ordered ZnS0.75Te0.25 (Cm, #8), O(i)⁰, 32-atom cell by GGA-PBEsol => calculated widest gap near the Fermi level 0.859 eV, calculated gap between filled and empty levels 0.859 eV
Ta2W3C5 (Amm2, #38), V(Ta)⁰, 30-atom cell by HSE06 hybrid DFT => density of states within about 0.4 eV of the Fermi level 0.334 states/eV per atom
AgCo4MnTe8 (F-43m) by r2SCAN meta-GGA => density of states within about 0.4 eV of the Fermi level 0.299 states/eV per atom, spin polarisation near the Fermi level 16.54 %, largest spin moment on one atom 4.052 μB
Ta2RuAl3 (P63/mmc, #194) by r2SCAN meta-GGA => volume 15 Å³/atom
Au2CuAlTe4 (I-42m, #121), Ag(Cu), 1 in 4 by PBEsol+D3 => density of states within about 0.4 eV of the Fermi level 0.512 states/eV per atom
CoPt2Ni2Si4, slab cut parallel to the (11-20) plane, about 8 Å thick by GGA-PBEsol => density of states within about 0.2 eV of the Fermi level 0.647 states/eV per atom
Ni3In2Se2 (R-3m, #166), Te(Se), 1 in 8 by GGA-PBEsol => substitution energy 0.7 eV
TiCr3Te8 (R-3m, #166) by HSE06 hybrid DFT => calculated band gap 0.0 eV